Simulation summary

Crystal & Case & Functional & Remark & Gas-phase electronic part of the Gibbs energy barrier at 25 °C [kJ/mol] & Continuum solvation part of the Gibbs energy barrier at 25 °C [kJ/mol] & Zero-point part of the Gibbs energy barrier at 25 °C [kJ/mol] & Thermal enthalpy part of the Gibbs energy barrier at 25 °C [kJ/mol] & Entropic (-TΔS) part of the Gibbs energy barrier at 25 °C [kJ/mol] \\
\hline
the aqueous oxidation of the Si-Ge bond of SiH2(GeH3)-GeH3 (a cluster model of SiGe) by HO2⁻ & 1 further explicit water, etchant at 1 mol/L, multistep oxidation & ωB97M-V/SMD//B3LYP-D4 & this method missed its lab check; with so few waters the barrier may be far off; ωB97M-V's barriers for Ge and SiGe are far above those from measured etch rates & -137.2 & 129.1 & 0.9 & 2.1 & 43.7 \\
aqueous oxidation of the Si-H bond of Si(OSiH3)2(SiH3)-H (a cluster model of silicon's native oxide) by peracetic acid with HF & extra explicit H2O: 3, etchant: 1 M and preassociated, oxidation: multistep & ωB97M-V/SMD//B3LYP-D4 & this method missed its lab check & 36.3 & 3.2 & 2.3 & -3.7 & 66.9 \\
the aqueous cleavage of the Zr-O bond of Zr(OH)3-OZr(OH)3 (a cluster model of ZrO2) by F⁻ & 6 further explicit waters, etchant at 1 mol/L, a path on which the metal first binds the new group & ωB97M-V/SMD//B3LYP-D4 & this method missed its lab check; the metal has fewer neighbors than in many solids, so may react far more easily than its film; the metal may hold too few waters; ωB97M-V's barriers on metals are below measured ones; forms with a further bridge, which can be much lower, were left out & 46.1 & 3.5 & 1.5 & -3.4 & 6.5 \\
the aqueous cleavage of the Ge-Si bond of Ge(SiH3)3-SiH3 (a cluster model of SiGe) by F⁻ with NH4⁺ & 3 further explicit waters, etchant at 1 mol/L, its parts already together, direct path with no adduct & ωB97M-V/SMD//B3LYP-D4 & this method missed its lab check; a lower path may exist; ωB97M-V's barriers for Ge and SiGe are far above those from measured etch rates & 113.8 & 40.3 & -13.0 & 3.8 & 46.5 \\
In–As bond scission in In(OH)$_2$(H$_2$O)-AsH$_2$, a molecular model of InAs, via acidic hydrolysis with H$_3$O⁺ in water & reactants plus 2 explicit H2O, etchant conc. 1 M, hydrolysis route & ωB97M-V/SMD//B3LYP-D4 & this method missed its lab check; the metal has fewer neighbors than in many solids, so may react far more easily than its film; the metal may hold too few waters; ωB97M-V's barriers on metals are below measured ones & 155.2 & -38.0 & -15.5 & -3.5 & 6.3 \\
the aqueous cleavage of the Si-N bond of SiF2-NH in the ring SiF2NH(SiH2NH) (a cluster model of silicon nitride) by acid hydrolysis with H3O⁺ & 3 further explicit waters, etchant at 1 mol/L, direct path with no adduct & ωB97M-V/SMD//B3LYP-D4 & this method missed its lab check; rough, as its top isn't a saddle; ωB97M-V's Si-N barriers are far below those from measured etch rates & -45.7 & 27.7 & 7.8 & 0.7 & 49.8 \\
aqueous-phase rupture of the Si-H bond of the Si model Si(SiH$_3$)(OH)$_2$-H by OH⁻ accompanied by N(CH$_3$)$_4$⁺ & associative mechanism, 3 additional explicit waters, preformed etchant complex at 1 mol/L & ωB97M-V/SMD//B3LYP-D4 & this method missed its lab check & 89.2 & -41.6 & -9.2 & -2.4 & 6.1 \\
rupture of the Si–N linkage upon OH⁻ attack on Si(NH$_2$)$_2$F–NHSiH$_3$ (a molecular model of silicon nitride) in aqueous media & microsolvated by 6 extra waters, 1 mol/L etchant, associative route & ωB97M-V/SMD//B3LYP-D4 & this method missed its lab check; ωB97M-V's Si-N barriers are far below those from measured etch rates & -64.3 & 43.7 & 11.6 & -1.2 & 55.0 \\